Calculated properties

Calculations on a (1 1 4)-oriented surface of tetragonal Pt₃Sb in I4/mmm, no. 139 with r²SCAN yield an E_surf of 1.2 J/m^2.
With r²SCAN, we obtain for a (1 1 2)-oriented surface of tetragonal rubidium perrhenate (RbReO₄) in I4₁/a, no. 88 an E_surf of 0.2 J/m^2.
With r²SCAN, we obtain for a (10-11)-oriented surface of rhombohedral Cu₃Co₄Hf₄Mg₃Sb₇ in R3, no. 146 (no spin) an E_surf of 1.4 J/m^2.
Calculations on the (21-31) surface of Li2MoO4 in R-3 with r²SCAN yield an E_surf of 0.4 J/m^2.